DFT results

According to RPBE, a single ruthenium adatom on Mo(110) whose surface layer is a quarter Pb (remark: not checked against measurements; the adatom is metastable, as it's lower once it enters or rearranges the surface; the added element's arrangement is assumed) has a lowest hopping diffusion barrier of 1.184 eV and a barrier for replacement of a surface-layer atom by the adatom (exchange process) of 0.489 eV.